DFT results

When hexagonal Na2BaSnO4 (P-6m2, hexagonal) is calculated with PBEsol, the density of states within about 0.2 eV of the Fermi level is 0.105 states/eV per atom.
We ran LDA on CsCl-type MnHg (biaxially strained by +1.5% in the (111) plane) and found that its density of states within about 0.4 eV of the Fermi level is 0.698 states/eV per atom and its largest spin moment on one atom is 3.757 μB. As measured, unstrained MnHg (Pm-3m) has an ordered moment of 3.7 μB (powder, for Mn, neutron diffraction).
When an ultrathin sheet of BiSbSe2Te (strained +2% along both in-plane axes) is calculated with r2SCAN (remark: without LO-TO splitting), the top optical phonon is 177 cm⁻¹.
When CuScCl4 (P2/m) (on the lattice of CuInCl4) is calculated with optB88-vdW (remark: doubtful), the hole mass (harmonic mean over directions) is 2.192 m_e.